Computed values

* cubic MgZrIrIn (F-43m, No. 216), (1 1 0) surface plane, film thickness 4.6 Å: SCAN+rVV10 computed bandgap 0.00 eV
* orthorhombic LaGe (Pnma, No. 62), substitutional gallium on the germanium site (GaGe), with 6.25% gallium: HSE06 N(E) within ~0.4 eV of EF 0.615 states/eV per atom
* BaTb2PdO5 (P4/mbm): PBEsol net spin moment 1.33 Bohr magnetons per atom
* tetragonal BeZn3Se4 (I-42m, No. 121), (1 0 0) surface plane, film thickness 11.0 Å: r2SCAN valence band maximum below the vacuum level 6.22 eV
* monoclinic ordered In0.875Ga0.125S (Cm, No. 8): PET-OMat-S+D3(BJ) (machine-learned potential) volume 25.4 Å3/atom
* orthorhombic Ca2SnO4 (Pbam, No. 55), substitutional zirconium on the calcium site (ZrCa), 1 of 8 replaced: r2SCAN substitution energy E_sub 1.30 eV
* rhombohedral BaAgZn2 (R-3m, No. 166), (11-20) surface plane, film thickness 9.0 Å: HSE06 N(E) within ~0.2 eV of EF 0.519 states/eV per atom
* tetragonal NbWCr2 (P4/mmm, No. 123), substitutional molybdenum on the tungsten site (MoW), 1 of 8 replaced: HSE06 substitution energy E_sub 0.11 eV
* monoclinic SrYPd2 (Pm, No. 6): PBEsol (remark: doubtful: it relaxed to a cell whose proportions differ from the given one's by over 8%) volume 23.8 Å3/atom
* γ-MoC, substitutional lutetium on the molybdenum site (LuMo), 1 of 18 replaced: r²SCAN+SOC N(E) within ~0.4 eV of EF 0.327 states/eV per atom
* tetragonal PtPd6Au (P4/mmm, No. 123), substitutional nickel on the platinum site (NiPt), 1 of 4 replaced: r2SCAN lattice parameter a 3.943 Å, unit-cell parameter c 7.819 Å, mean distance between the dopant and its 12 nearest neighbours 2.730 Å, atomic volume change ΔΩ/Ω0 -0.478 %
* orthorhombic V2TiMoO8 (Cmm2, No. 35), (1 0 0) surface plane, film thickness 9.7 Å: PBEsol (remark: doubtful) surface energy σ 0.79 J/m^2
* ZnTa2O6 (Imm2): MACE-MPA-0 (machine-learned potential) bulk modulus B0 171 GPa
* HfPd2Si2 (I4/mmm), (100) surface, 7.8 Å film: HSE06 work function Φ 4.69 eV
* BaCu4P2 (R-3m): AM05 N(E) within ~0.4 eV of EF 0.274 states/eV per atom
* monoclinic ordered Mg0.5Hg0.5S (Cm, No. 8), (0 1 0) surface plane, film thickness 8.2 Å: PBEsol conduction band minimum below the vacuum level 4.33 eV
* monoclinic MgSm2IrO6 (P2_1/c, No. 14), (0 1 0) surface plane, film thickness 8.4 Å: PBEsol net spin moment 0.90 Bohr magnetons per atom
* ScZr2Zn6, (10-10) surface slab, ~13 Å thick ({11-20} of the parent hexagonal lattice): r2SCAN N(E) within ~0.2 eV of EF 0.868 states/eV per atom
* tetragonal RuAl2 (I4/mmm, No. 139), substitutional silver on the aluminum site (AgAl), 1 of 18 replaced: r2SCAN (remark: doubtful) substitution energy E_sub 2.13 eV
* monoclinic MnCrCo2Ge2 (C2/m, No. 12): N12 (remark: doubtful: it includes the strain energy of another functional's geometry) formation energy referenced to the P63/mmc phases of MnCoGe and CrCoGe -2.725 meV/atom
* orthorhombic Ta4PdIr11 (Ama2, No. 40), large pair separation: r²SCAN+SOC (remark: doubtful: it includes the strain energy of another functional's geometry) pair association energy (negative favors association) 0.013 eV
* monoclinic CsAgSiAs2 (C2/m, No. 12), neutral arsenic vacancy (VAs), 30-atom supercell, referenced to the pure elements: LDA (remark: doubtful: it includes the strain energy of another functional's geometry) formation enthalpy 2.04 eV
* orthorhombic MnS (Cmc2_1, No. 36), substitutional chlorine on the sulfur site (ClS), 1 of 16 replaced: PBEsol (remark: doubtful) net μ_spin per cell 0.167 Bohr magnetons, largest local spin magnetic moment μ_spin 3.841 Bohr magnetons
* monoclinic Pt2AuAg8 (C2/m, No. 12), (0 0 1) surface plane, film thickness 18.3 Å: EAM (force field) surface energy σ 1.72 J/m^2